{"formula": "bare TiN (100) substrate", "case": "C atom (in C2H5; bonded to 2 H and C, and to Ti of the surface) of the adsorbed product of the step ZnEt2 → ZnEt* + Et*, 0.86 nm⁻² coverage", "xc": "r2SCAN on r2SCAN+rVV10 geometries", "remark": "the product may have lower forms", "Bader charge of C (ground state) [e]": -0.37, "Bader charge of C (with the core hole, counting its charge) [e]": -1.14, "adsorbate's gain of Bader electrons with the core hole (which overstates the charge transfer)": 0.58}
{"formula": "gaseous PtCpMe3⁺", "case": "doublet, cation of: (cyclopentadienyl)trimethylplatinum", "xc": "ωB97X-D3(BJ)", "lowest Hirshfeld spin population on one methyl ligand": 0.05, "highest Hirshfeld spin population on one methyl ligand": 0.07}
{"formula": "surface step acac* → CH3C(O)CHC(CH2)O* + H* on the Al-terminated Ni2Al3(10-11) surface", "case": "acac: acetylacetonate", "xc": "rev-vdW-DF2", "C-H distance in the transition state (breaking bond) [Å]": 1.68, "magnitude of the transition state's imaginary frequency (rigid slab) [cm-1]": 818, "net Bader charge on the adsorbate in the transition state [e]": -3.31, "zero-point correction to the forward barrier [eV]": -0.19}
{"formula": "bilayer of a-HfO2 on top of a-In3GaZn2O8", "case": "O atom (bonded to 2 Hf at 2.03 to 2.04 Å and 1 Zn at 2.07 Å; 2.4 Å from the defect's centre; 1.5 Å into the amorphous HfO2 from the interface) at an O vacancy with added NH (charge 0; 0.1 Å into the amorphous In3GaZn2O8 from the interface) in a stack", "xc": "PBEsol ΔSCF on HSE06 geometries", "remark": "atoms' shifts narrowly missed their lab check; one small model of the interface; a lower structure may be missing", "core-level O 1s binding-energy shift (relative to the mean line inside the amorphous HfO2 without the defect) [eV]": -0.76, "initial-state part of the O 1s shift (relative to the mean line inside the amorphous HfO2 without the defect) [eV]": -0.63, "final-state (screening) part of the O 1s shift (relative to the mean line inside the amorphous HfO2 without the defect) [eV]": -0.13}